Task: estimate the DFT (r2SCAN) result for CaAuCd in Pnma.
Answer: Re(ε) at 633 nm -4.7 and imaginary dielectric function ε2(633 nm) 15

Task: estimate the DFT (r2SCAN) result for AgCaLaMg in No. 216.
Answer: Re(ε) at 633 nm -3.0 and imaginary dielectric function ε2(633 nm) 10

Q: What does DFT (r2SCAN) give for Ge2IrMg2 in No. 12?
A: The Re(ε) at 633 nm is -1.8 and the imaginary dielectric function ε2(633 nm) is 16.

Task: estimate the DFT (r2SCAN) result for CuTi2 in No. 139.
Answer: Re(ε) at 633 nm -2.2 and imaginary dielectric function ε2(633 nm) 30

Task: estimate the DFT (r2SCAN) result for Ge2Sc6SiTe3 in No. 12.
Answer: Re(ε) at 633 nm 4.6 and imaginary dielectric function ε2(633 nm) 14

Task: estimate the DFT (r2SCAN) result for LaNi4Ge2 in I4/mcm.
Answer: Re(ε) at 633 nm -1.1 and imaginary dielectric function ε2(633 nm) 17

Task: estimate the DFT (r2SCAN) result for fcc ErH2.
Answer: Re(ε) at 633 nm 1.9 and imaginary dielectric function ε2(633 nm) 0.34

Task: estimate the DFT (r2SCAN) result for BaInLi in No. 139.
Answer: Re(ε) at 633 nm -7.3 and imaginary dielectric function ε2(633 nm) 23

Task: estimate the DFT (r2SCAN) result for Al7CuLa2 in No. 99.
Answer: Re(ε) at 633 nm -3.0 and imaginary dielectric function ε2(633 nm) 29

Q: What does DFT (r2SCAN) give for ErPdAl in Pnma?
A: The Re(ε) at 633 nm is -3.9 and the imaginary dielectric function ε2(633 nm) is 18.

Task: estimate the DFT (r2SCAN) result for AlMg2Rh in No. 99.
Answer: Re(ε) at 633 nm -2.7 and imaginary dielectric function ε2(633 nm) 17

Q: What does DFT (r2SCAN) give for Al4GaTi5 in No. 123?
A: The Re(ε) at 633 nm is 1.7 and the imaginary dielectric function ε2(633 nm) is 17.